Task: estimate the GGA-PBEsol result for MgCu₂V₂O₈ (space group C2/m) (remark: not the ground state).
Answer: D(E) averaged from about 0.4 eV below to about 0.4 eV above E_F 0.200 states/eV per atom, spin polarization P close to the Fermi level -51.85 % and largest atomic spin magnetic moment 0.519 μ_B